We ran DFT-PBEsol on CdIn2Se4 in P-42m (-3.6% uniaxial strain along [100], other dimensions held) and found that its ΔE vs. the undeformed cell is 5.977 meV atom⁻¹ and its stress along the uniaxial loading direction (positive for tension) is -1.808 GPa.
We ran PET-OMat-S (machine-learned potential) on GeSi13 in R3m, no. 160 (+1.2% equibiaxial strain in (0001)) and found that its ΔE vs. the undeformed cell is 3.737 meV atom⁻¹ and its mean in-plane stress σ∥ (positive = tensile) is 2.394 GPa.
We ran DFT-PBE on InGaSb2 in P3m1, no. 156 (+2% (0001) biaxial strain, out-of-plane dimension fixed) and found that its ΔE vs. the undeformed cell is 7.806 meV atom⁻¹ and its mean in-plane stress σ∥ (positive = tensile) is 1.766 GPa.
We ran DFT-PBE on CsSnIBr2 in P4/mmm, no. 123 ([110] axis strained by +2%, remaining dimensions unchanged) and found that its ΔE vs. the undeformed cell is 1.581 meV atom⁻¹ and its stress along the uniaxial loading direction (positive for tension) is 0.588 GPa.
When GeSi3O8 in C2/m, no. 12 (+3% (100) biaxial strain, out-of-plane dimension fixed) is calculated with DFT-PBE (remark: doubtful), the ΔE vs. the undeformed cell is 29.06 meV atom⁻¹.
When an ultrathin sheet of palladium selenite (PdSeO3) (in-plane strain: +3%, biaxial) is calculated with DFT-PBEsol, the ΔE vs. the undeformed cell is 1.891 meV atom⁻¹ and the average in-plane stress (tensile positive) is 0.513 N/m.
We ran PET-OMAD-S (machine-learned potential) on TiHfCN in Cm (+1.5% uniaxial strain along [010], other dimensions held) and found that its ΔE vs. the undeformed cell is 3.425 meV atom⁻¹ and its stress along the uniaxial loading direction (positive for tension) is 6.707 GPa.
When Al2AsSb in P-4m2, no. 115 (+2% equibiaxial strain in (001)) is calculated with MACE-MPA-0 (machine-learned potential), the ΔE vs. the undeformed cell is 4.730 meV atom⁻¹ and the mean in-plane stress σ∥ (positive = tensile) is 1.398 GPa.